{"formula": "layered hexagonal (held flat) GaN with Ca on 16.7% of the cation sites and Si on 16.7% of the cation sites", "case": "clamped to the wurtzite phase's (0001) plane at 0% biaxial strain, one quasi-random Ga32Ca8Si8N48 cell", "xc": "r²SCAN+rVV10", "effective coordination number of Ga": 3.3, "mean bond length of Ga [Å]": 1.885, "effective coordination number of Ca": 4.3, "mean bond length of Ca [Å]": 2.241, "effective coordination number of Si": 3.7, "mean bond length of Si [Å]": 1.749}
{"formula": "zb-GaN:Mg,Ge with Mg on 12.5% and Ge on 12.5% of cation sites", "case": "zero pressure, one Ga36Mg6Ge6N48 SQS", "xc": "r²SCAN+rVV10", "effective coordination number of Ga": 4.0, "mean bond length of Ga [Å]": 1.944, "effective coordination number of Ge": 3.9, "mean bond length of Ge [Å]": 1.876, "effective coordination number of Mg": 4.0, "mean bond length of Mg [Å]": 2.036}
{"formula": "rock-salt MgO with 2 Ga on Mg sites and 1 Mg vacancy in a 16-formula-unit supercell", "case": "most stable configuration found, cell and ions fully relaxed, I4/mmm symmetry", "xc": "r²SCAN+rVV10", "remark": "not checked against measurements", "effective coordination number of Ga": 5.7, "largest displacement of Ga from its ideal site [Å]": 0.00, "largest displacement of O from its ideal site [Å]": 0.18}
{"formula": "layered hexagonal (held flat) GaN with Li on 12.5% of the cation sites and P on 12.5% of the cation sites", "case": "stress-free, one quasi-random Ga36Li6P6N48 cell", "xc": "r²SCAN+rVV10", "effective coordination number of Ga": 3.6, "mean bond length of Ga [Å]": 1.937, "effective coordination number of P": 3.7, "mean bond length of P [Å]": 1.686, "effective coordination number of Li": 3.9, "mean bond length of Li [Å]": 2.031}
{"formula": "wurtzite-type GaN with strontium substituted on 25% and silicon on 25% of the cation sites", "case": "zero pressure, one Ga24Sr12Si12N48 SQS", "xc": "r²SCAN+rVV10", "effective coordination number of Ga": 3.8, "mean bond length of Ga [Å]": 1.961, "effective coordination number of Sr": 4.3, "mean bond length of Sr [Å]": 2.466, "effective coordination number of Si": 3.6, "mean bond length of Si [Å]": 1.751}
{"formula": "wurtzite-type GaN with strontium substituted on 16.7% and tin on 16.7% of the cation sites", "case": "zero pressure, one Ga32Sr8Sn8N48 SQS", "xc": "r²SCAN+rVV10", "effective coordination number of Ga": 3.8, "mean bond length of Ga [Å]": 1.963, "effective coordination number of Sr": 4.1, "mean bond length of Sr [Å]": 2.416, "effective coordination number of Sn": 4.0, "mean bond length of Sn [Å]": 2.073}